Simulation summary

the Pd2B(010) [Pnnm]/ZnGeAs2(110) [I-42d] contact was studied in r2SCAN+rVV10 with HSE06 band edges (remark: this method failed a lab check: a barrier's change between two metals on one substrate), where its n-type Schottky barrier equals 0.58 eV and its p-type Schottky barrier equals 0.44 eV.